Computed values

La₃RhAg₂In₃(101̄0) surface (P6̄2m), 13.0 Å slab by DFT-r2SCAN -> electron work function 2.7 eV
Mg₂Pd₅Ag₂Au₃ (C2/m) by EAM (force field) -> V/N 16 Å^3/atom